Computed values

When a surface Mg atom (bonded to 4 O, and to O of the adsorbate; level with the adsorbate-free surface's top heavy atom; one of 3 alike) beside intact adsorbed Mo(CO)6 on pristine MgO(100) (surface coverage 0.71 nm⁻²) is calculated with HSE06 ΔSCF on r2SCAN+rVV10 geometries (remark: its lab check passed, but had no case like this; its calibration, in a metal, may not carry over; a bond of the surface opens), the BE(Mg 2p3/2) relative to E_vac of the surface prior to adsorption (single-line experimental calibration) is 54.14 eV.